Computed values

Ga$_5$NAs$_3$Sb in #160 by PET-OMat-S (machine-learned potential) => cell volume per atom 22.5 Å³/atom